Computed values

Crystal  Case  Theory  Remark  B-O bond length of the newly formed bond in the product [Å]
amorphous SiO2 with 4.1×10¹⁴ OH/cm²  reaction O-H* + (O)2BCl* → (O)3B* + HCl (later ligand exchange; following O-H* + BCl3 → O-BCl2* + HCl and then O-H* + O-BCl2* → (O)2BCl* + HCl; the grafted B is bonded to two O of the surface), cell cross-section 1.45 nm² parallel to the surface  r2SCAN+rVV10  may be largely strain; one patch of a glass that a learned potential made  1.39